Calculated properties

According to r2SCAN+rVV10, Ca2Ba2SbAsO (I4mm) has an As 4s orbital occupancy per atom of 1.8, a band center ε_4s − E_VBM of occupied As states of -9.25 eV, an As 4p orbital occupancy per atom of 4.9, a band center ε_4p − E_VBM of occupied As states of -1.21 eV, an O 2p orbital occupancy per atom of 5.4 and a band center ε_2p − E_VBM of occupied O states of -3.26 eV.